Computed values

NbSn2S4Se2 in C2/m | r²SCAN | DOS within ~0.4 eV of EF 0.288 states/eV per atom
A15 IrNb3 | HSE06 | DOS within ~0.4 eV of EF 0.462 states/eV per atom
trigonal Al3Cu2 in P-3m1 | AM05 | DOS within ~0.4 eV of EF 0.258 states/eV per atom
orthorhombic Rh2Y2Zn in Immm | HISS | DOS within ~0.4 eV of EF 0.373 states/eV per atom
orthorhombic GaInNSb in Pmn2_1 | r²SCAN | DOS within ~0.4 eV of EF 0.151 states/eV per atom
trigonal CuIn3La3Pt2 in P31m | HSE06 | DOS within ~0.4 eV of EF 0.436 states/eV per atom
hexagonal AgSiSr in P6_3/mmc | vdW-DF3-opt2 | DOS within ~0.4 eV of EF 0.715 states/eV per atom
orthorhombic Co2Ni3Pt in Amm2, neutral platinum vacancy (V_Pt), 36-atom cell | r²SCAN | DOS within ~0.4 eV of EF 1.047 states/eV per atom | electron spin polarization in an energy window around EF -71.91 % | cell spin magnetic moment 38.76 μ_B | maximum site-projected spin moment 2.096 μ_B
tetragonal Au3Y4Zn in P4/mmm, neutral gold vacancy (V_Au) (8-fold site), 32-atom cell | HSE06 (remark: doubtful) | DOS within ~0.4 eV of EF 0.467 states/eV per atom
Nb2AuC in P63/mmc, B substituting for C, 1 in 8 | PBEsol | DOS within ~0.4 eV of EF 0.551 states/eV per atom
S6Se2Sn3Ta, neutral tin vacancy (V_Sn) (next to 6 S) in a sheet, 36-atom cell | PBEsol | DOS within ~0.4 eV of EF 0.252 states/eV per atom
hexagonal Ag2S6SeV3 in P-62m | r2SCAN+rVV10 | DOS within ~0.4 eV of EF 0.450 states/eV per atom